Simulation summary

Within r2SCAN+rVV10, Cu2ZnSiTe2S2 (space group C2) is found to have a magnetic moment per atom of 0.00 Bohr magnetons per atom. tetragonal Cu2 Lu1 O4 (space group I4_1/a, #88) was studied in r²SCAN, where its magnetic moment per atom equals 0.00 Bohr magnetons per atom. Within LDA, tetragonal Bi1 Ga1 Sn2 (space group I-42d, #122) is found to have a magnetic moment per atom of 0.00 Bohr magnetons per atom. La4P3S (space group Cmmm) was studied in r²SCAN, where its magnetic moment per atom equals 0.00 Bohr magnetons per atom.